## TiSeF8 (Immm, #71)
r2SCAN+rVV10 results
volume per atom: 12.7 Å³ per atom

## YCuO3 (Pnma, #62)
SCAN results
volume per atom: 11.2 Å³ per atom

## Ca5P3 (Pnma, #62)
r2SCAN+rVV10 results
volume per atom: 24.6 Å³ per atom

## SnNb2O5 (P1, #1)
r2SCAN+rVV10 results
volume per atom: 14.7 Å³ per atom